{"formula": "As vacancy near the interface of Al₂O₃ on cation-terminated In₀.₅Ga₀.₅As(001)", "case": "depth 4.9 Å in In₀.₅Ga₀.₅As from interface 1, upper cation-terminated In₀.₅Ga₀.₅As(001)/Al₂O₃ interface", "xc": "DFT-HSE06", "remark": "one site in one model; a metastable level; this method missed its lab check", "Et − Ev (+3/+2), In₀.₅Ga₀.₅As [eV]": 0.03}